Task: estimate the r2SCAN result for the Σ5 (210)[001] symmetric tilt coincidence-site-lattice boundary in CsCl-type RuAl with S occupying the Ru site (one solute per 1.19 nm² of GB, occupying the most loosely packed Ru site) (remark: not checked against measurements).
Answer: solute binding energy relative to a substitutional site in bulk RuAl, negative if bound -2.09 eV